GGA-PBEsol run on Ag2AlInSTe3 (P1) finished: electron effective mass = 0.08 m_e
HSE06 hybrid DFT run on KTlAu2I4 (potassium thallium gold iodide) (I222), biaxially strained by -2.4% in the (010) plane finished: electron effective mass = 0.71 m_e